Calculated properties

Q: What does r2SCAN+SOC give for Cs1 S2 Sn1 Te1 in P1?
A: The calculated band gap is 1.43 eV.

Task: estimate the DD-PBE0 result for Br1 Cd1 Cl2 K1 in P4/mmm.
Answer: calculated band gap 3.98 eV

Q: What does HSE06 give for Sn2PtSSe5 in P3m1?
A: The calculated band gap is 0.71 eV.

Task: estimate the r2SCAN result for Cu2 Ir1 Mg6 in P$\bar{3}$m1.
Answer: calculated band gap 0.00 eV

Q: What does PBEsol give for Ca4 Ni3 Ru1 Zn2 in Cm?
A: The calculated band gap is 0.00 eV.

Q: What does HSE06 give for Ge1 Si7 in P$\bar{4}$3m?
A: The calculated band gap is 1.00 eV.

Q: What does DD-PBE0 give for Ge1 S4 Sn1 in Pc?
A: The calculated band gap is 3.33 eV.

Q: What does MVS give for Mg5 O6 Zn1 in P4/mmm (pressure: 6 GPa)?
A: The calculated band gap is 4.13 eV.

Q: What does AM05 give for La2 Mg1 in Cmcm (+0.5% (001) biaxial strain)?
A: The calculated band gap is 0.00 eV.

Task: estimate the HSE06 result for Au1 Be1 Li1 Zr1 in F$\bar{4}$3m.
Answer: calculated band gap 1.23 eV

Q: What does HSE06 give for Ag1 La1 Zn2 in Fm$\bar{3}$m?
A: The calculated band gap is 0.00 eV.

Q: What does TASK give for Ba1 Ca1 H2 N2 in I4$_1$md?
A: The calculated band gap is 3.22 eV.

Q: What does PBEsol+DMFT give for As2 Fe2 O7 in C2/m?
A: The calculated band gap is 1.15 eV.

Q: What does HSE06 give for Cd1 Cs2 Hg1 Sb2 in P$\bar{6}$m2?
A: The calculated band gap is 0.00 eV.

Q: What does HSEsol give for Al5 Ti3 in Fmm2?
A: The calculated band gap is 0.00 eV.

Task: estimate the AM05 result for Ga1 Hf4 In1 in C2/m.
Answer: calculated band gap 0.00 eV

Q: What does optB86b-vdW give for Al1 Fe2 Ge1 in P4/mmm?
A: The calculated band gap is 0.00 eV.

Task: estimate the HSE06 result for Cl1 I1 Pb1 in P3m1 (keeping the CaClI lattice).
Answer: calculated band gap 3.36 eV

Q: What does HSE06 give for PbSi3CGe3 in Amm2 (on the lattice of SnSi3CGe3)?
A: The calculated band gap is 0.00 eV.

Q: What does HSE06 give for As1 B5 P2 Sb2 in R3m?
A: The calculated band gap is 0.99 eV.

Task: estimate the HSE06 result for Nb1 O10 P2 Sb1 in P4mm ((001) biaxial strain, ε$_∥$ = +1.6%, ε$_⊥$ = 0).
Answer: calculated band gap 2.87 eV

Task: estimate the r2SCAN result for In5AsSb4 in R3m (on the lattice of Ga5AsSb4) (remark: doubtful: the gap is so narrow that the bands may be crossed or inverted).
Answer: calculated band gap 0.11 eV

Task: estimate the r2SCAN result for In1 Pt4 Sr1 in F$\bar{4}$3m.
Answer: calculated band gap 0.00 eV

Task: estimate the HSE06 result for Cr7 Ta1 in I4/mmm.
Answer: calculated band gap 0.00 eV

Task: estimate the B3LYP result for antimony selenide in P$\bar{3}$m1.
Answer: calculated band gap 1.10 eV
Measurements on Sb2Se3 (Pnma) find a band gap of 1.18 eV (298 K).

Task: estimate the B3PW91 result for yttrium oxytelluride in I4/mmm (+1.6% (110) biaxial strain).
Answer: calculated band gap 2.12 eV

Q: What does LDA give for HfO2 in Pca21?
A: The calculated band gap is 4.29 eV.
Measurements on HfO2 (phase not stated) find a band gap of 5.9 eV.

Q: What does evGW0@r2SCAN give for barium cyanamide in R$\bar{3}$m ((0001) biaxial strain, ε$_∥$ = +1%, ε$_⊥$ = 0)?
A: The calculated band gap is 4.57 eV.

Q: What does evGW0@PBEsol give for CdAsP in I212121?
A: The calculated band gap is 0.96 eV.

Task: estimate the LDA result for scandium oxychloride in Pmmn.
Answer: calculated band gap 4.10 eV

Task: estimate the BEEF-vdW result for Al3 As3 Bi1 In1 in P3m1.
Answer: calculated band gap 0.00 eV

Q: What does HSE06 give for Bi3 Ga5 In1 P3 in P3m1?
A: The calculated band gap is 0.00 eV.